Computed values

We ran RPBE//rev-vdW-DF2 on the reaction TiCpCl* → Ti(Cp)* + Cl* on Si/Ti-terminated C54-TiSi2(131) (axes a < b < c) (remark: this method puts whole depositions too far uphill) and found that its ΔE of reaction with adsorbates at infinite separation is 0.64 eV.

When N on As's site next to Se on As's site in zinc-blende GaAs in F-43m (charge +1, atom: Se with 4 Ga at 2.54 to 2.65 Å, part of the defect) is calculated with HSE06 ΔSCF on r2SCAN geometries (remark: such values missed their lab check, which had only other elements; one k-point can split like atoms by about 0.3 eV), the Se 3d core-level shift with respect to Se_As in the +1 charge state is -0.10 eV.

When a Mo atom (in Cl2MoO2; bonded to 2 O and 2 Cl, and to 2 O of the surface) of reacted MoO2Cl2 (split into Cl2MoO (on O) and O (on Si)) on OH/Si(111) (1 ML, atop) (adsorbate coverage of 0.87 per nm²) is calculated with r2SCAN+rVV10 (remark: an idealized termination; other products may be lower), the smallest bonded Mo–O distance is 1.67 Å, the longest Mo-O bond distance is 2.30 Å, the smallest bonded Mo–Cl distance is 2.32 Å, the longest Mo-Cl bond distance is 2.43 Å, the shortest Mo–O bond length to the surface is 2.16 Å and the longest Mo–O bond length to the surface is 2.39 Å.

We ran r2SCAN+rVV10 on the reaction Ta-N + HBr → Ta-Br + H-N of one molecule with one Ta-N bond in amorphous-phase Ta3N5 (for cleavage of one 1.9 Å bond selected for a low transition-state energy, where the attacked Ta has 6 N neighbors and the departing N has 2 Ta neighbors, with an Ta–N–Ta angle of 145°) (remark: this method missed its lab check on reaction energies; a learned potential made the glass; other bonds change too; the search is unsure in glasses with a metal; the molecule splits at another bond first; the attacked bond doesn't fully break) and found that its Δ_rE relative to the infinitely separated molecule and glass, negative if exoergic is -0.04 eV.

We ran r2SCAN with HSE06 band edges on Y at the Ti position (Y_{Ti}) in tausonite (O3SrTi) (remark: this method missed its lab check) and found that its highest stable defect charge state is 1 e.

We ran harmonic transition-state theory on RPBE//rev-vdW-DF2 on the NiSi(010) surface step SiH3I(ad) → SiH3(ad) + I(ad) (Ni/Si-terminated, cell edges b < a < c) (remark: it probably has a faster way to split) and found that its log10 of the forward rate constant in s⁻¹ at 200 °C is 12.1, its log10 of the forward rate constant in s⁻¹ at 300 °C is 12.2, its log10 of the forward rate constant in s⁻¹ at 400 °C is 12.3 and its log10 γ at 300 °C, γ = reaction probability per gas-surface collision is -2.6.

We ran BEEF-vdW on rescaled rev-vdW-DF2 geometries on a layer of atomic H on the ferromagnetic Co(0001) surface (10.5 H atoms/nm²) (remark: the same calculation in rev-vdW-DF2 missed its lab check on pure metals) and found that its mean adsorption energy of H per atom, gas-phase ½ H2 reference, negative if exothermic is -0.31 eV.

When the reaction O-H* + Si2Cl6 → O-Si(SiCl3)Cl2* + HCl (first ligand exchange; SiCl3 = trichlorosilyl) on α-quartz SiO2(0001) (9.7 geminal silanols nm⁻²) (1.44 nm² simulation cell) is calculated with r2SCAN+rVV10 (remark: the saddle covers only part of the step), the d(H–Cl) at the TS (bond formed) is 2.35 Å, the d(Si–O) at the TS (bond formed) is 1.74 Å, the d(H–O) at the TS (bond formed) is 1.06 Å, the transition-state interatomic distance of the O–H bond broken in the reaction, smaller of two values is 0.99 Å, the TS bond length of the longer of the two O–H bonds that are cleaved is 1.44 Å and the d(Si–Cl) at the TS (bond cleaved) is 2.24 Å.

We ran HSE06-D3(BJ)//r2SCAN+rVV10 on the etch step *Al + *NH2 + HF(g) → *Al-F + NH3(g) (HF turning NH2 into NH3; once the site has reacted with 2 HF) on clean AlN(10-10) surface (lateral cell size: 0.93 nm²) and found that its theoretical thin-slab energy gap before the reaction step, taking surface states into account is 3.98 eV, its pre-reaction highest occupied energy level of the slab with respect to vacuum is -7.23 eV, its LUMO level of the slab before the etch step (E_vac = 0) is -3.25 eV, its theoretical band gap E_g of the thin slab after reaction (surface states included, any gas-phase product removed) is 3.99 eV, its E_HOMO of the reacted slab (E_vac = 0, any gas product removed) is -7.62 eV and its slab LUMO energy vs. vacuum after reaction, with any gas-phase product removed is -3.63 eV.

When OH adsorbate on β-phase Si3N4(0001) with 6.0 Cl and 6.0 NH per nm² (coverage 0.67 × 10¹⁴ cm⁻², molecular state) is calculated with r2SCAN+rVV10 (remark: at best metastable, as a reacted form is lower in r2SCAN+rVV10), the sum of the net atomic Bader charges over the adsorbate is -0.16 e, the ΔE_vac on adsorption is -0.21 eV and the absolute Hirshfeld spin moment of the adsorbate is 0.77 μB.

We ran r2SCAN+rVV10 on Li and P co-doped wurtzite AlN (4.17% and 4.17% of cation sites, respectively) (fully relaxed Al44Li2P2N48 supercell, one special quasi-random structure) and found that its mean bond distance of Al to its bonded neighbours is 1.882 Å.

We ran DFT-r2SCAN on an O atom (bonded to 3 Ga; 2.79 Å from the defect) at an O vacancy holding one H (charge +1; as H on metal; the missing O was bonded to 3 Ga; nearest metals Ga at 1.7 Å, Ga at 1.9 Å, Ga at 2.2 Å, In at 3.2 Å and Ga at 3.7 Å) in a-InGaO (In:Ga = 1:2) (remark: such values missed their lab check; a learned potential made the glass; includes a lasting rearrangement of the glass) and found that its ¹⁷O quadrupolar coupling constant C_Q is 6.66 MHz and its EFG asymmetry parameter η is 0.08.

We ran r2SCAN+rVV10 on a freestanding (111)-oriented HfO2 thin film 6 cation layers thick, cut from the ferroelectric orthorhombic Pca2_1 phase (P along c, 1 × (+OH⁻ positive face, +H⁺ negative face), 2 Al-for-Hf substitution and 1 V_O per 45 Å² surface cell, dopants in the first cation layer at the P-head face) (remark: not checked against measurements; includes a lasting rearrangement of the host; sensitive to the arrangement of H; the k-mesh can miss a band edge) and found that its ionization energy I at the face with positive polarization charge is 6.92 eV, its E_vac − E_VBM at the negative polar surface is 6.08 eV, its χ (P⁺ surface) is 2.41 eV, its EA of the negatively polarized surface is 1.56 eV and its theoretical energy band gap (counting any surface states) is 4.51 eV.

We ran PBEsol on HSE06 geometries on W on Hf's site next to interstitial H in HfZrO4 in Pc (polar orthorhombic phase, Hf and Zr in alternate (001) planes, charge 0, spin 1/2, about C1 symmetry, nucleus: Zr with 7 O at 2.04 to 2.26 Å, 3.49 Å from the atom with the most spin) (remark: hardly checked against measurements for such a metal; the isotropic part lacks core polarization) and found that its axial hyperfine parameter b of ⁹¹Zr (defined by A∥ = a + 2b) is 0.38 MHz.

We ran DFT-r2SCAN on an O atom (bonded to 4 In; 2.58 Å from the defect) at an O vacancy (charge 0; the missing O was bonded to 4 In; nearest metals In at 1.8 Å, In at 1.9 Å, In at 2.2 Å, In at 2.9 Å and In at 3.5 Å) in In2O3 with an amorphous structure (remark: not checked against measurements; a learned potential made the glass; it may ionize in a larger cell; with the core hole its sign may differ) and found that its O 1s XPS binding energy shift (initial-state approximation) referenced to the mean of all O sites in the defect-free film is 0.25 eV and its initial-state chemical shift of the O 1s XPS binding energy from the same atom's defect-free value is 0.17 eV.

We ran rev-vdW-DF2 on the elementary step *Al(CH3CH(CH2)CH3)2F → *Al(CH3CH(CH2)CH3)2 + *F over the Al-terminated Ni2Al3 (10-11) facet and found that its d_TS(Al-F), breaking bond is 3.46 Å, its magnitude of the imaginary frequency at the transition state in the rigid-slab approximation is 30 cm⁻¹ and its ΔE_ZPE‡ for the forward reaction is -0.03 eV.

We ran transition-state theory on RPBE//r2SCAN+rVV10 on the reaction H* + H* → H2(g) (recombinative desorption) at two top atoms that face each other across a trough (In-H and N-H) on InN (10-10) surface, otherwise clean (1.61 nm² simulation cell) (remark: r2SCAN+rVV10 missed its lab check on barriers) and found that its log k (base 10, s⁻¹), 400 °C is 2.5, its log k (base 10, s⁻¹), 550 °C is 4.4 and its log k (base 10, s⁻¹), 700 °C is 5.7.

When a Be substitutional next to a Sn substitutional (Be_{C}–Sn_{C}) in diamond (C) (lowest formation energy configuration for each q) is calculated with DFT-HSE06, the minimum principal component of the elastic dipole tensor, charge state +1, Fermi level at the valence band maximum (positive for expansion) is 23.5 eV, the middle eigenvalue of the elastic dipole tensor, charge state +1, E_F at the valence band maximum (positive for lattice expansion) is 51.4 eV and the largest principal value of the elastic dipole tensor in charge state +1 with the Fermi level at the VBM (positive for lattice expansion) is 59.6 eV.

We ran DFT-HSE06 on Be on B's site next to C on N's site in BN in F-43m (charge -1, spin 1/2, about C3v symmetry, nucleus: Be with 3 N at 1.63 Å and 1 C at 1.82 Å, part of the defect, 1.82 Å from the atom with the most spin) and found that its principal hyperfine value of Be-9, smallest in magnitude is -11 MHz, its principal hyperfine value of Be-9, middle in magnitude is -11 MHz and its largest-magnitude principal ⁹Be hyperfine value is -24.7 MHz.

When the band of the La-O stretch of O bonded to Hf and three La (mixed with the La-O stretch of OH bonded to three La; the lower in wavenumber of 2 such; one mode per cell) at the reacting site after the step O-H* + O-HfCl3* → (O)2HfCl2* + HCl (earlier: HfCl4 binds at O-H and loses Cl as HCl) on hydroxylated (0001) face of La2O3 in the hexagonal phase with an areal density of 10.0 OH per nm² (slab model with a cell area of 1.2 nm²) is calculated with r2SCAN+rVV10 (remark: one of several forms of this termination; the product may have lower forms), the bond length averaged over the stretching bonds is 2.573 Å and the Cartesian interatomic force constant along the bond is 0.8 eV/Å².

We ran ωB97X-D3(BJ) on the gas-phase addition Mo((CH3)3CN)2Cl2 + H2O → Mo((CH3)3CNH)((CH3)3CN)(OH)Cl2 and found that its H···O distance for the cleaved bond in the product is 4.37 Å, its Mayer bond order between the formerly bonded H and O atoms in the product is 0.00, its length of the newly formed Mo–O bond in the product is 1.91 Å, its Mayer bond order of the new Mo-O bond in the product is 0.99, its length of the newly formed H–N bond in the product is 1.01 Å and its Mayer bond order of the new H-N bond in the product is 0.94.

We ran ωB97M-V//PBE0-D3(BJ) on the gas-phase reaction MoCl4(NMe2) → MoCl4 + NMe2 (remark: not checked against measurements; unsure, as CCSD(T) disagrees) and found that its free energy change ΔG for the reaction at 700 K, 1 bar is 37 kJ mol⁻¹.

We ran r2SCAN+rVV10 on an O dangling bond (backed by one Si) with added H near the interface of amorphous SiO2 on monolayer MoS2 (z = 0.8 Å into amorphous SiO2, with z = 0 at interface 2) (remark: one site in one model; this method missed its lab check) and found that its O–H bond length in charge state 0 is 0.966 Å, its O-H stretch harmonic vibrational frequency in the 0 charge state is 3681 cm⁻¹, its anharmonically corrected O-H stretching frequency, q = 0 is 3450 cm⁻¹, its harmonic O-D stretch wavenumber at charge state 0 is 2680 cm⁻¹ and its anharmonic O-deuterium stretching vibrational frequency in the 0 charge state is 2557 cm⁻¹.

When a Ga atom (bonded to 4 O; 3.56 Å from the defect) at interstitial H (charge +1; as a hydroxyl; nearest metals Ga at 2.4 Å, Ga at 2.5 Å, Ga at 2.8 Å, Ga at 3.0 Å and Ga at 3.1 Å) in Ga2O3 with an amorphous structure is calculated with HSE06 on r2SCAN geometries (remark: such values missed their lab check; a learned potential made the glass; includes a lasting rearrangement of the glass), the NQCC C_Q for Ga-71 is 22.7 MHz.